Calculated properties

Formula; Space group; Theory; net spin moment [μB per atom]; measured
hexagonal bismuth iron oxide; P6_3cm, hexagonal; r2SCAN+rVV10; 0.00; BiFeO3 (perovskite): saturation moment per atom = 0.01 μB (in a saturating field, 5 K, weak ferromagnetism of canted antiferromagnet, epitaxial film, SQUID magnetometry)